Computed values

orthorhombic ordered Mg0.25Cd0.5Zn0.25O in #47 by PBE -> calculated VBM–CBM gap 0.0 eV
tetragonal ordered Mg0.5Zn0.5O in #123 by rigid-ion Morse (force field) -> average volume per atom 9 Å³/atom